Task: estimate the ωB97X-D3(BJ) result for gaseous BMe(NH2)2 (name: diamino(methyl)borane).
Answer: interatomic distance d(B-C) 1.588 Å, r(B-N) (center to ligand) 1.422 Å, ∠C–B–N 120 degrees and nitrogen–boron–nitrogen angle 120 degrees

Task: estimate the DFT (PBEsol) result for Ba on Al's site in alpha-Al2O3 [R-3c] (charge -1, Ba relaxed off the site).
Answer: on-site spring constant k_min of barium in the most compliant direction 14.2 eV/Å², on-site force constant of Ba along the intermediate principal axis 31.4 eV/Å² and Ba self-force constant along the stiffest principal axis 31.4 eV/Å²

Q: What does PBEsol (partly with r²SCAN force constants) + T-matrix and Boltzmann transport give for Sn substituting for Si in beta-trisilicon tetranitride [P6₃/m] (charge -2, Sn relaxed off the site, like an interstitial beside a vacancy, no free-carrier scattering, 1e20 defects/cm³, averaged over directions) (remark: the same calculation in r2SCAN missed its lab check on dopants that give free carriers; the defect's scattering is probably a little low; this method makes the pure crystal's conductivity far too high)?
A: The phonon thermal conductivity at 300 K with mean free paths limited to 20 nm by boundary scattering is 14.8 W/(m K), the phonon thermal conductivity at 300 K with mean free paths limited to 100 nm by boundary scattering is 25.0 W/(m K) and the phonon thermal conductivity at 300 K with mean free paths limited to 1000 nm by boundary scattering is 36.8 W/(m K).

Task: estimate the r²SCAN on r²SCAN+rVV10 geometries result for reacted HBr (split into Br (on Zn) and H (on O)) on bare a-InGaZnO₄ (coverage 0.86 per nm²) (remark: one small patch, and a learned potential made the glass; other products may be lower).
Answer: vacuum level with the adsorbate relative to that of the adsorbate-free surface -0.12 eV

Task: estimate the ωB97M-V//ωB97X-D3(BJ) result for the gas-phase dissociation Si(O)Me2⁻ → Si(O)Me + CH3⁻ (remark: not checked against measurements).
Answer: D(0 K) 3.86 eV

Task: estimate the ωB97X-D3(BJ) result for gaseous GaMe(nPr) (name: methyl(propyl)gallium).
Answer: length of the shortest bond between central Ga and ligand C 1.995 Å, longest centre–ligand distance r_max(Ga–C) 2.003 Å and carbon–gallium–carbon angle 117 degrees

Q: What does r²SCAN+rVV10 give for pseudomorphic Ta on Pd(111)?
A: The ε2 (ε1 ≥ ε2, tensile positive), principal misfit strain vs its own bcc (110) is -16.5 %, the first principal misfit strain (the higher of the two), film vs own bcc (110), positive for stretching is 2.3 % and the in-plane misfit strain with respect to fcc (111) of the same atomic volume (positive in tension) is -6.3 %.

Q: What does DFT (PBEsol) give for niobium cluster containing 2 atoms, supported on tungsten(110) (lowest form found, unreacted with the surface) (remark: the same calculation in r2SCAN+rVV10 missed its lab check)?
A: The energy gain per atom on clustering of isolated adatoms (positive if clustering is favourable) is 0.25 eV, the energy to remove one atom from the cluster as an isolated adatom is 0.49 eV and the formation energy per atom relative to the bulk metal is 0.37 eV.

Task: estimate the harmonic transition-state theory on r²SCAN+rVV10//rev-vdW-DF2 result for the decomposition of surface-bound MoI₃ to surface-bound MoI₂ and iodine adatom on Mo(321) (remark: the same calculation in rev-vdW-DF2 missed its lab check on barriers; a bond is so stretched that an adsorbate may be little more than its pieces).
Answer: log10 of the rate constant of the forward reaction in s⁻¹ at 200 °C 11.4, log10 of the rate constant of the forward reaction in s⁻¹ at 300 °C 11.5 and log10 of the rate constant of the forward reaction in s⁻¹ at 400 °C 11.6

Task: estimate the ωB97M-V//ωB97X-D3(BJ) result for the gas-phase ion-pair formation e⁻ + AlCl3(NHMe2) → AlCl3⁻ + HNMe2⁺ + e⁻ (remark: not checked against measurements).
Answer: thermochemical onset at 0 K 8.81 eV

Q: What does LAK on r²SCAN geometries give for an O atom (bonded to 3 In; 3.89 Å from the defect) at an O vacancy holding one H (charge -1; as H on metal; the missing O was bonded to 1 In, 1 Ga and 1 Zn; nearest metals Ga at 1.8 Å, Zn at 2.0 Å, In at 2.5 Å, Zn at 3.0 Å and Zn at 3.3 Å) in amorphous In-Ga-Zn-O (In:Ga:Zn = 2:1:2) (remark: such values missed their lab check; a learned potential made the glass; it may ionize in a larger cell; metals trap two of the electrons, and in HSE06 such forms are almost never as stable as charge +1; includes a lasting rearrangement of the glass)?
A: The electric quadrupole coupling constant C_Q of the O-17 nucleus is 4.37 MHz.

Task: estimate the DFT (PBEsol) result for O on N's site in a stack of orthorhombic Hf0.5Zr0.5O2 between TiN(111) electrodes with 5.6 more O per nm² (3.5 Å inside the electrode from interface 1, at a site bonded to 6 Ti, 6.3×10¹³ per cm²) (remark: one site in one model; the oxide holds a little charge at the Fermi level; only its sign was checked against measurements).
Answer: Δφbn (positive if EWF rises) -0.01 eV

Q: What does r²SCAN ΔSCF give for an O atom (neighbours In at 2.06 Å (which has 6 O), In at 2.08 Å (5 O), In at 2.09 Å (5 O), In at 2.46 Å (6 O); 3.97 Å from the defect) at interstitial H (charge -1; as H on metal; nearest metals In at 1.8 Å, In at 2.1 Å, Zn at 2.3 Å, In at 3.2 Å and In at 3.3 Å) in amorphous In-Ga-Zn-O (In:Ga:Zn = 5:1:3) (remark: not checked against measurements; a learned potential made the glass; usually not the lowest form at this charge; includes a lasting rearrangement of the glass; without the cell's charged background, about 0.2 eV higher per unit of positive charge)?
A: The ΔEB(O 1s) with respect to the pristine-film O average is -0.21 eV.

Task: estimate the r2SCAN meta-GGA result for a 2Ga+1Al-backed N dangling-bond trap near Si₃N₄ on polar-face Al₀.₂₅Ga₀.₇₅N (1.0 Å into the Al0.25Ga0.75N from interface 2, the N face, (000-1), of Al0.25Ga0.75N against Si3N4, total charge 0, reaction: N-H + H′2 → N-H′ + HH′) (remark: one path at one site in one model; an end point may not be fully relaxed; not checked against measurements).
Answer: E_rel of the initial state (ref. charge-neutral passivated site alone and free H₂) 0.83 eV

Q: What does r²SCAN+rVV10 give for bis(diethylamino)silane adsorbed on a full inhibitor layer of (dimethylamino)trimethylsilane (bound by SiMe3(NMe2) → SiC5H14N* + ½ H2; 1.9 per nm²), less one molecule per cell, on bare (0001) face of ruthenium (1.57 nm² cell) (remark: the inhibitors move aside, over an unknown barrier)?
A: The closest H···Ru contact, H of the molecule to Ru of the surface is 1.66 Å, the closest Si···Ru contact, Si of the molecule to Ru of the surface is 2.34 Å, the vertical position of the precursor's Si atom relative to the topmost non-hydrogen atom of the unperturbed layer, positive above is -2.7 Å and the net QTAIM (Bader) charge of the adsorbed species is 0.09 e.

Q: What does r²SCAN with HSE06 band edges give for interstitial Cr in FeSi-type RuSi [P213] (remark: a lower state may be missing; a charge may not be stable; a further charge may be stable; this method missed its lab check)?
A: The maximum stable charge state, q_max is 4 e.

Task: estimate the LAK ΔSCF on r²SCAN geometries result for the mean line of the regular N atoms inside the electrode in a stack of metal-insulator-metal stack of monoclinic (010) HfO₂ with (001) TiN electrodes (remark: one small model of the interface; the stack has a lower, rebuilt form).
Answer: XPS binding energy of N 1s with respect to the Fermi level, calibrated to a single experimental line 396.97 eV

Q: What does ωB97M-V//PBE0-D3(BJ) give for the gas-phase reaction GaH2(NEtMe) → GaH + HNEtMe (remark: not checked against measurements)?
A: The ΔH‡_298K for a single step is 252.8 kJ mol⁻¹, the ΔG‡ (298 K, 1 bar), one step is 253 kJ mol⁻¹, the ΔG‡ (500 K, 1 bar), one step is 253 kJ mol⁻¹ and the ΔG‡ (700 K, 1 bar), one step is 254 kJ mol⁻¹.

Q: What does ωB97M-V//PBE0-D3(BJ) give for the gas-phase reaction Y(Me-amd)3 + H2O → Y(OH)(Me-amd)2 + HMe-amd (Me-amd: N,N'-dimethylacetamidinato) (remark: not checked against measurements)?
A: The ΔH(298 K) of reaction is 16.3 kJ mol⁻¹, the reaction free energy at 298 K and 1 bar is 7 kJ mol⁻¹, the reaction free energy at 500 K and 1 bar is -2 kJ mol⁻¹ and the reaction free energy at 700 K and 1 bar is -11 kJ mol⁻¹.

Q: What does LC-ωPBE-D3(BJ)/SMD//B3LYP-D4 give for the aqueous-phase reaction of F⁻/NH₄⁺ with the low-k OSG model cluster Si(CH₃)₃–OSiH₃ that breaks the Si–O bond (3 further explicit waters, etchant at 1 mol/L, its parts already together, associative path) (remark: this method missed its lab check)?
A: The maximum Gibbs energy rise from the reactants or any minimum to a later transition state at 25 °C is 87.9 kJ mol⁻¹ and the decadic logarithm of the Eyring–Polanyi rate per bond in s⁻¹ at 25 °C with the pre-formed etchant complex at 1 mol dm⁻³ is -2.6.

Q: What does PBE0-D3(BJ) give for gaseous Nb(NtBu)(OiPr)3?
A: The r(Nb-N) between the central atom and the ligand is 1.758 Å, the r(Nb-O) between the central atom and the ligand is 1.897 Å, the IAO charge on the central Nb is 1.56 e and the net Bader charge on the Nb center is 2.61 e.

Q: What does r2SCAN meta-GGA give for hexagonal Nb₅Pt₃O [P6₃/mcm]?
A: The lattice parameter along the a axis is 8.000 Å and the lattice constant c is 5.033 Å.

Task: estimate the r²SCAN on HSE06 geometries result for La substituting for Hf in monoclinic hafnium zirconate [Pc] (polar orthorhombic phase, Hf and Zr in alternate (001) planes, charge +2, spin 3/2, about C1 symmetry, nucleus: O with 1 O at 2.08 Å, 2 Hf at 2.19 to 2.26 Å and 2 Zr at 2.22 to 2.34 Å, 6.34 Å from the atom with the most spin) (remark: a lower, rearranged state exists; the defect's images may have set the spin's place; in a test radical the isotropic part was over 25% off the all-electron value).
Answer: Fermi contact hyperfine coupling a_iso of ¹⁷O -28.0 MHz and electron–nuclear dipolar coupling constant T for ¹⁷O (A∥ = A_iso + 2T) -20.9 MHz

Task: estimate the r2SCAN meta-GGA result for interstitial H near the interface of SiO2 on Si(110) (3.4 Å into the Si from interface 2, bonded to 2 Si at charge +1, bonded to 1 Si at charge -1) (remark: one site in one model; its depth differs with its charge; the same calculation in HSE06 missed its lab check).
Answer: defect level (+1/-1) above EV of silicon 0.66 eV

Task: estimate the PBE0-D3(BJ) on r²SCAN+rVV10 geometries result for the reaction Zr-O + HF → Zr-F + H-O of one molecule with one Zr-O bond in Zr₂Al₂O₇ in non-crystalline form (at one 2.38 Å bond picked as typical, with the attacked Zr bonded to 7 O, and the leaving O to 1 Al and 3 Zr at angles of 87°, 90° and 129° to the bond) (remark: a learned potential made the glass; the molecule splits at another bond first).
Answer: calculated Γ–Γ gap of the periodic cell in the product configuration 5.72 eV

Q: What does r²SCAN ΔSCF on r²SCAN+rVV10 geometries give for an O atom (in C9H17HfN2O3; bonded to 2 O) of the adsorbed product of the step O-Hf(C5H5)(NMe2)2* + O3 → O-Hf(C5H5)(NMe2)(NMeCH2-OOOH)* (earlier: HfCp(NMe2)3 binds at O-H and loses NMe2 as HNMe2) on hydroxylated monoclinic HfO2(-111), with 2.3 terminal OH and 2.3 bridging OH per nm² (coverage 0.76 per nm²) (remark: its lab check passed, but had no case like this; the product may have lower forms)?
A: The O 1s CLS in the initial-state approximation, relative to the substrate peak is 4.02 eV.

Task: estimate the RPBE result for Si [Fd-3m] (in tension along [100], other stresses relaxed) (remark: the same calculation in r2SCAN missed its lab check).
Answer: ideal tensile strength (ITS, first local maximum in true stress) 25.9 GPa

Q: What does PBEsol (partly with r²SCAN force constants) + T-matrix and Boltzmann transport give for B substituting for P in gallium monophosphide (charge -2, no free-carrier scattering, 1e20 defects/cm³) (remark: the same calculation in r2SCAN missed its lab check on dopants that give free carriers; the defect's scattering is probably a little low)?
A: The phonon thermal conductivity at 300 K with mean free paths limited to 20 nm by boundary scattering is 7.04 W/(m K), the phonon thermal conductivity at 300 K with mean free paths limited to 100 nm by boundary scattering is 17.2 W/(m K) and the phonon thermal conductivity at 300 K with mean free paths limited to 1000 nm by boundary scattering is 41.8 W/(m K).

Q: What does DFT-LDA give for perovskite CaTiO3 with 2 Zr for Ti in 8 formula units (one quasi-random cell, stress-free, space group P21, pseudocubic axes a ≤ b ≤ c) (remark: not checked against measurements; functionals give different space groups; includes local shifts around the defects)?
A: The average polar displacement of Ti along a is 0.000 Å, the b component of the average Ti polar displacement is 0.009 Å, the mean polar displacement Δ_Ti along c is 0.000 Å and the polarization P from ionic displacements and formal charges is 0.5 μC cm⁻².

Q: What does r2SCAN meta-GGA give for an O atom (bonded to 1 In and 3 Zn at 1.93 to 2.12 Å) in amorphous In-Zn oxide (In:Zn = 1:5) (defect-free, quenched sample 2) (remark: such values missed their lab check; a learned potential made the glass)?
A: The electric quadrupole coupling constant C_Q of the O-17 nucleus is -1.22 MHz and the quadrupolar asymmetry parameter ηQ is 0.41.

Task: estimate the ωB97M-V/SMD//B3LYP-D4 result for the oxidation of the Si–Si bond in the silicon cluster model SiF₃–Si(SiH₃)₃ by aqueous peracetic acid (3 further explicit waters, etchant at 1 mol/L, multistep oxidation) (remark: this method missed its lab check; the change with temperature is unreliable).
Answer: maximum Gibbs energy rise from the reactants or any minimum to a later transition state at 80 °C 58.3 kJ mol⁻¹ and log10 of the per-bond transition state theory rate in s⁻¹ at 80 °C in 1 M etchant 4.2

Task: estimate the r²SCAN + transition-state theory with r²SCAN vibrations result for TaSi2 [P6222] (stoichiometric crystal) (remark: this method missed its lab check on diffusion in compounds; a lower path may exist).
Answer: Ea of Si net-transport diffusivity (not tracer) at 300 °C, ⊥ c 2.50 eV, log10 D of Si (D in cm²/s, net transport, not tracer) at 100 °C, perpendicular to the c axis -35.6, log10 D of Si (D in cm²/s, net transport, not tracer) at 300 °C, perpendicular to the c axis -23.9, log10 D of Si (D in cm²/s, net transport, not tracer) at 400 °C, perpendicular to the c axis -20.6, D0,⟂c(Si), net-transport diffusion coefficient, not tracer 0.01 cm²/s and activation volume for net-transport (non-tracer) diffusion of Si in the basal plane 0.99 atomic volumes